DFT results

crystal; space group; functional; result
LiFe2RuO6; No. 146; r2SCAN+rVV10; "largest atomic moment 3.75 μB; magnetisation 0.35 T"
K2RuNbO6; No. 74; DFT (PBEsol); "largest atomic moment 1.24 μB; magnetisation 0.00 T; lead of parallel spins over the best other order -95 meV per magnetic atom"
NaMnBr3; No. 148; r2SCAN+U; "largest atomic moment 4.58 μB; magnetisation 0.00 T; lead of parallel spins over the best other order -1 meV per magnetic atom"
Li3AgMn2S4; No. 82; BEEF-vdW; "largest atomic moment 4.13 μB; magnetisation 0.00 T; lead of parallel spins over the best other order -102 meV per magnetic atom"
CaSc2I6; P312; r2SCAN+rVV10; "largest atomic moment 0.44 μB; magnetisation 0.00 T"
Mn2(PO4)(OH)·5H2O; P1; r2SCAN+U+rVV10; "largest atomic moment 4.16 μB; magnetisation 0.00 T; lead of parallel spins over the best other order -21 meV per magnetic atom"
NaCuFeF6; No. 7; r2SCAN+U; "largest atomic moment 4.03 μB; magnetisation 0.43 T; lead of parallel spins over the best other order -35 meV per magnetic atom"
Cs2CuO3; No. 15; r2SCAN+rVV10; "largest atomic moment 0.92 μB; magnetisation 0.25 T"